r2SCAN+rVV10 gives one H2 molecule on free-standing monolayer h-BN with a four-atom hole (one N and its three neighbours) whose 6 rim atoms each carry one H (at the transition state for passing through) a pore widening, taken as the average in-plane shift of the nearest atoms away from the guest of 0.04 angstrom, a maximum displacement of the membrane atoms of 0.14 angstrom, a host-sheet strain energy E<sub>strain</sub> of 0.04 eV and a magnetic moment from the integrated net spin density of 0.00 μB.
r2SCAN+rVV10 predicts that one N<sub>2</sub> molecule + free-standing holey graphene (six-atom ring vacancy, 6 rim atoms each decorated with a single H) (at the transition state for permeation) has a pore widening, taken as the average in-plane shift of the nearest atoms away from the guest of 0.10 angstrom, a maximum displacement of the membrane atoms of 1.11 angstrom, a host-sheet strain energy E<sub>strain</sub> of 0.66 eV and a magnetic moment from the integrated net spin density of 0.00 μB.